First-principles data

rev-vdW-DF2 predicts that BaBiI (P4/nmm, no. 129) has a ρ of 6.79 g/cm3, a signed distance to the hull of all other phases (positive above) of -35 meV/atom and an electronic DOS g(EF) of 0.18 per eV per atom.

r2SCAN+rVV10 predicts that Hf2In5 (P4/mbm, no. 127) has a ρ of 9.65 g/cm3, a signed distance to the hull of all other phases (positive above) of -41 meV/atom, an E_coh of 4.06 eV atom⁻¹ and an electronic DOS g(EF) of 0.46 per eV per atom.

DFT-r2SCAN gives NbO2F (Cmmm, no. 65) a ρ of 3.55 g/cm3 and an E_coh of 6.23 eV atom⁻¹. In experiments on NbO2F (Pm-3m), the density is 4 g/cm³.

DFT-r2SCAN gives vacancy-ordered double perovskite Cs2HfCl6 a ρ of 3.78 g/cm3, a signed distance to the hull of all other phases (positive above) of -69 meV/atom and an E_coh of 4.07 eV atom⁻¹. As measured, it has a density of 3.9 g/cm³ (single crystal).

DFT-r2SCAN predicts that SrPtSbH (P3m1, no. 156) has a ρ of 8.10 g/cm3, a signed distance to the hull of all other phases (positive above) of 49 meV/atom, an E_coh of 3.91 eV atom⁻¹ and an electronic DOS g(EF) of 0.35 per eV per atom.

DFT-r2SCAN gives Pb2SiO4 (R3) a ρ of 6.38 g/cm3 and a signed distance to the hull of all other phases (positive above) of 74 meV/atom. Measurements on Pb2SiO4 (monoclinic) find a density of 7.6 g/cm³ (298 K).

DFT-r2SCAN predicts that SrTl2Pb (P4/mmm, no. 123) has a ρ of 9.52 g/cm3, a signed distance to the hull of all other phases (positive above) of 22 meV/atom, an E_coh of 2.55 eV atom⁻¹ and an electronic DOS g(EF) of 0.55 per eV per atom.

DFT-r2SCAN gives K2Mg(SeO3)2 (R-3m, no. 166) a ρ of 3.62 g/cm3, a signed distance to the hull of all other phases (positive above) of -12 meV/atom and an E_coh of 4.04 eV atom⁻¹.